{"formula": "isolated neutral Ca–Os diatomic system", "case": "lowest electronic state found, relative to the separate atoms", "xc": "scalar-relativistic LDA", "remark": "not checked against measurements; lacks spin-orbit coupling, which matters here", "interaction energy (1 Å apart) [eV]": 131.7, "interaction energy (1.1 Å apart) [eV]": 79.91, "interaction energy (1.2 Å apart) [eV]": 48.00, "interaction energy (1.3 Å apart) [eV]": 27.90, "interaction energy (1.4 Å apart) [eV]": 15.27, "interaction energy (1.5 Å apart) [eV]": 7.517}
{"formula": "aluminium nitride (AlN)", "sg": "P6_3mc", "case": "In substituting for Al at an IDB*-type inversion domain boundary on (10-10), charge 0", "xc": "HSE06 on r2SCAN geometries", "remark": "not checked against measurements", "segregation energy (on the site nearest the fault plane, negative if bound) [eV]": 0.088, "segregation energy (on the lowest site near the fault, negative if bound) [eV]": -0.006}
{"formula": "aqueous [Al(H2P2O7)(H2O)5]⁺", "case": "octahedral, singlet, ligand bound by 1 phosphoryl O, protonated at phosphoryl O ×2; ligand, in any protonation state: pyrophosphate", "xc": "ωB97M-V/SMD//B3LYP-D4 with 12 explicit outer waters", "total intrinsic atomic orbital charge on the outer waters [e]": 0.63}
{"formula": "V2B3", "sg": "Cmcm", "xc": "r2SCAN + spin-orbit coupling", "remark": "not checked against measurements", "ballistic conductance per area (across the (001) plane) [×10¹⁵ S/m²]": 0.858, "ballistic conductance per area (across the (100) plane) [×10¹⁵ S/m²]": 0.750, "ballistic conductance per area (across the (010) plane) [×10¹⁵ S/m²]": 0.613, "ballistic conductance per area (across the (110) plane) [×10¹⁵ S/m²]": 0.747, "ballistic conductance per area (across the (101) plane) [×10¹⁵ S/m²]": 0.768, "ballistic conductance per area (across the (011) plane) [×10¹⁵ S/m²]": 0.854}
{"formula": "freestanding ZrO2 membrane with (001) faces and 6 cation layers, derived from the monoclinic P21/c polymorph", "case": "with 2 NH3 taken up on each face per 27 Å² cell", "xc": "one-shot HSE06 on r2SCAN+rVV10 orbitals and geometries", "remark": "not checked against measurements; sensitive to the arrangement of H; the k-mesh can miss a band edge", "ionisation energy (mean of both faces) [eV]": 5.16}
{"formula": "the gas-phase dissociation In(MeCp)Me2 → InMe2 + MeCp", "xc": "B2GP-PLYP-D3(BJ)//ωB97X-D3(BJ)", "remark": "not checked against measurements", "bond dissociation energy at 0 K [eV]": 2.62}
{"formula": "gaseous S2", "case": "name: disulfur", "xc": "PBE0-D3(BJ)//ωB97X-D3(BJ)", "remark": "the singlet is spin-contaminated, so the true gap is probably about twice this", "electronic energy of the singlet relative to the triplet [eV]": 0.23}
{"formula": "dried amorphous SiO2 substrate with exposed, strained silicon sites and 1.4 × 10¹⁴ free OH groups per cm²", "case": "surface Si atom (bonded to 3 O, and to C of the adsorbate; 1.4 Å below the adsorbate-free surface's top heavy atom) beside reacted AlEt3 (split into C4H10Al (on O) and C2H5 (on Si)), coverage 0.69 per nm²", "xc": "PBEsol ΔSCF on r2SCAN+rVV10 geometries", "remark": "its lab check passed, but had no case like this; one small patch, and a learned potential made the glass; the surface is metastable, as it has a lower form; other products may be lower", "core-level Si 2p3/2 binding energy (from the vacuum level of the adsorbate-free surface, calibrated to one measured line) [eV]": 107.99, "core-level Si 2p3/2 binding-energy shift (relative to the substrate's own line) [eV]": -0.58}
{"formula": "the Si adatom on Si-terminated MnP-type PdSi(100)", "case": "ideal cut", "xc": "RPBE", "remark": "the same calculation in r2SCAN missed its lab check on pure metals' adatoms; a lower path may exist; another, rearranged cut of this plane is lower; this ideal face wouldn't be stable in equilibrium", "migration barrier (along [010]) [eV]": 0.32, "migration barrier (across [010]) [eV]": 0.59, "migration barrier counted from the lowest metastable state on its path (across [010]) [eV]": 0.50}
{"formula": "gaseous Ga(OEt)3", "case": "name: triethoxogallium", "xc": "ωB97M-V without VV10//ωB97X-D3(BJ)", "dipole moment [D]": 0.50}
{"formula": "wurtzite AlN with Zn on 16.7% of the cation sites and Ti on 16.7% of the cation sites", "case": "(0001) film at +2% biaxial strain, one quasi-random Al32Zn8Ti8N48 cell", "xc": "PBEsol", "remark": "the same calculation in r2SCAN+rVV10 missed its lab check", "optical permittivity perpendicular to c": 5.84, "optical permittivity along c": 6.26}
{"formula": "bare TiN(100)", "case": "C atom (bonded to 3 H and Si; one of 3 alike) of intact adsorbed SiHMe3, coverage 0.86 per nm²", "xc": "r2SCAN ΔSCF on r2SCAN+rVV10 geometries", "remark": "not checked against measurements", "initial-state part of the C 1s shift (relative to C bonded to 3 H and Si in gaseous SiHMe3, after adding the adsorbate-free surface's work function) [eV]": 0.60}